Calculated properties

Q: What does r²SCAN+rVV10 give for orthorhombic Ba2 Bi2 Te1 [Immm, No. 71]?
A: The enthalpy of formation is -1.09 eV/atom.

Q: What does r2SCAN give for K2NbO3(OH) [P1]?
A: The enthalpy of formation is -2.27 eV/atom.

Task: estimate the r2SCAN result for orthorhombic B1 Mo1 Nb2 [Cmcm, No. 63].
Answer: enthalpy of formation -0.46 eV/atom

Q: What does r2SCAN give for monoclinic Cs1 O8 Sb1 V2 [P21/c, No. 14]?
A: The enthalpy of formation is -2.26 eV/atom.

In experiments on NaIO3(H2O) (phase not stated), the formation enthalpy is -186.3 kcal/mol (298 K).
Q: What does r²SCAN+rVV10 give for triclinic NaIO3·H2O [P1, No. 1]?
A: The enthalpy of formation is -0.99 eV/atom.

Q: What does rev-vdW-DF2 give for CdBrCl [P3m1]?
A: The enthalpy of formation is -1.05 eV/atom.

Experimentally, HgCl2 (Pnma) has a formation enthalpy of -224.3 kJ/mol (298.15 K).
Task: estimate the r²SCAN+D4 result for rhombohedral HgCl2 (mercury(II) chloride) [R-3m, No. 166].
Answer: enthalpy of formation -0.80 eV/atom

Q: What does r2SCAN give for rhombohedral LiAsF6 (lithium hexafluoroarsenate) [R-3, No. 148]?
A: The enthalpy of formation is -2.59 eV/atom.

Task: estimate the r²SCAN+rVV10 result for trigonal Hf1 I6 Sc1 [P-31m, No. 162].
Answer: enthalpy of formation -1.21 eV/atom

Task: estimate the r²SCAN+rVV10 result for trigonal PbTa2O6 (lead metatantalate) [P-31m, No. 162].
Answer: enthalpy of formation -2.77 eV/atom

Task: estimate the r²SCAN+rVV10 result for Cs2Na2TiTe4 [P42/mcm].
Answer: enthalpy of formation -1.12 eV/atom

Q: What does r²SCAN+D4 give for monoclinic F7 Hg2 Sb1 [C2/m, No. 12]?
A: The enthalpy of formation is -2.06 eV/atom.

Task: estimate the r2SCAN result for anti-Ruddlesden-Popper Sr4P2O [I4/mmm].
Answer: enthalpy of formation -1.78 eV/atom

Task: estimate the r²SCAN+rVV10 result for orthorhombic Bi1 Rb1 Te3 Zn1 [Cmcm, No. 63].
Answer: enthalpy of formation -0.66 eV/atom

Q: What does r2SCAN give for monoclinic Bi2 Cl1 In1 S4 [C2/m, No. 12]?
A: The enthalpy of formation is -0.68 eV/atom.

Q: What does r²SCAN+rVV10 give for tetragonal B2 S4 Sr1 [I422, No. 97]?
A: The enthalpy of formation is -1.11 eV/atom.

Q: What does HSE06 give for monoclinic Ba3WO6 (tribarium tungstate) [P21/c, No. 14]?
A: The enthalpy of formation is -2.71 eV/atom.

Task: estimate the PBEsol result for SrSb3 [Fm-3m].
Answer: enthalpy of formation -0.25 eV/atom

Task: estimate the r2SCAN result for rhombohedral B1 Cl2 In1 O3 Zn2 [R32, No. 155].
Answer: enthalpy of formation -1.74 eV/atom

Q: What does PBE give for orthorhombic Ba2 Bi2 Pt1 [Imm2, No. 44]?
A: The enthalpy of formation is -0.78 eV/atom.

Q: What does r²SCAN+rVV10 give for monoclinic As2 S2 Se1 [P21, No. 4]?
A: The enthalpy of formation is -0.16 eV/atom.

Task: estimate the r2SCAN result for rhombohedral Ca2 P1 Rh3 [R-3m, No. 166].
Answer: enthalpy of formation -0.79 eV/atom

Task: estimate the r²SCAN+rVV10 result for rhombohedral Ca3 Ge1 Te4 [R3m, No. 160].
Answer: enthalpy of formation -1.44 eV/atom

Q: What does r2SCAN give for monoclinic F2 I1 Sn1 Tl1 [Cm, No. 8]?
A: The enthalpy of formation is -1.70 eV/atom.

Task: estimate the r²SCAN+D4 result for monoclinic C1 Hg2 N1 S1 [C2/m, No. 12].
Answer: enthalpy of formation 0.22 eV/atom

Task: estimate the r2SCAN result for triclinic Al1 O13 Sn4 Ta3 [P1, No. 1].
Answer: enthalpy of formation -2.46 eV/atom

Q: What does r2SCAN give for orthorhombic Co1 Ge1 Mg1 [Pnma, No. 62]?
A: The enthalpy of formation is -0.19 eV/atom.

Task: estimate the optB86b-vdW result for Sn(NH2)Br [Immm].
Answer: enthalpy of formation -0.42 eV/atom

Q: What does r²SCAN+rVV10 give for OsPb2H6 [Fm-3m]?
A: The enthalpy of formation is 0.11 eV/atom.

Task: estimate the PBE result for SrSiP2 [I-42d].
Answer: enthalpy of formation -0.71 eV/atom

Q: What does r²SCAN+U give for hexagonal Co1 Ga1 Li2 O4 [P63mc, No. 186]?
A: The enthalpy of formation is -1.94 eV/atom.

Task: estimate the PBEsol result for trigonal Ca1 Sc1 Si3 Y3 [P-31m, No. 162].
Answer: enthalpy of formation -0.71 eV/atom